r2SCAN predicts that KLiTa2O6 (R3m) has an electron band mass of 1.52 m_0. r2SCAN gives ordered Cd₀.₇₅Zn₀.₂₅Se (Pm, #6) (uniaxial strain ε = +0.8% along [100]) an electron band mass of 0.10 m_0.